First-principles data

crystal  space group  system  functional  upper cut-off frequency enclosing 50% of the integrated spectral thermal conductivity κ(ω) [cm⁻¹]  upper cut-off frequency enclosing 90% of the integrated spectral thermal conductivity κ(ω) [cm⁻¹]
YCu3(OH)6Cl3  P-3m1  absolute temperature 300 K  r²SCAN  52  210